Simulation summary

With GGA-PBEsol, we obtain for Fe on Si's site in zinc-blende GeSi in F-43m (ordered model, charge -2, 4 unpaired electrons) (remark: its small supercell probably lowers the symmetry; sensitive to a small gap between the defect's levels) an on-site IFC of Fe (softest axis) of 10.0 eV/Å², an intermediate principal value of the onsite force-constant tensor Φ$_{ii}$ of the iron atom of 11.0 eV/Å² and an on-site IFC of Fe (stiffest axis) of 11.8 eV/Å².